compound & system & functional & remark & result \\
\hline
amorphous Ta$_2$O$_5$ surface with an OH density of 4.7 nm⁻² & acetic acid adsorbed, 1.27 nm² supercell & transition-state theory on optB88-vdW//r²SCAN+rVV10 & not checked against measurements; one patch of a glass that a learned potential made; the slab has a lower form & activation energy for molecular desorption from the Arrhenius equation at 250 °C 1.53 eV; log10 of the molecular desorption rate constant in s⁻¹ at 150 °C -0.2; log10 of the molecular desorption rate constant in s⁻¹ at 250 °C 3.3; log10 of the molecular desorption rate constant in s⁻¹ at 350 °C 5.7; log10 of the molecular desorption rate constant in s⁻¹ at 450 °C 7.4 \\
single gas-phase pair of neutral O and Tc atoms & ΔE = E$_{pair}$ − ΣE_atom, lowest electronic state identified & scalar-relativistic LDA & not checked against measurements & energy relative to the separated atoms at R = 0.45 Å 931.7 eV; energy relative to the separated atoms at R = 0.5 Å 690.5 eV; energy relative to the separated atoms at R = 0.6 Å 380.8 eV; energy relative to the separated atoms at R = 0.7 Å 205.1 eV; energy relative to the separated atoms at R = 0.8 Å 109.8 eV; energy relative to the separated atoms at R = 0.9 Å 58.23 eV \\
BH adsorbed on Mo(110) precovered with 10.7 F per nm² & 1.12 nm² cell & r²SCAN+rVV10//rev-vdW-DF2 & the same calculation in rev-vdW-DF2 missed its lab check on clean surfaces; the layer rearranges into a higher form than its reference, and a lower one may exist; the layer has a lower arrangement that the search missed & energy of formation from BH$_3$(g) and H$_2$(g) -1.61 eV; shift in adsorption energy vs. the clean surface (positive if weaker) 0.19 eV \\
V_O in a-Ga-Zn-O (Ga:Zn = 2:1) & 168-atom supercell, sample 5 & HISS + transition-state theory with r²SCAN prefactors & a learned potential made the glass; not checked against measurements; a lower path may be missing & log₁₀(D / cm² s⁻¹) in charge state +2 at 100 °C -25.1; log₁₀(D / cm² s⁻¹) in charge state +2 at 200 °C -20.2; log₁₀(D / cm² s⁻¹) in charge state +2 at 300 °C -17.1; log₁₀(D / cm² s⁻¹) in charge state +2 at 400 °C -14.9 \\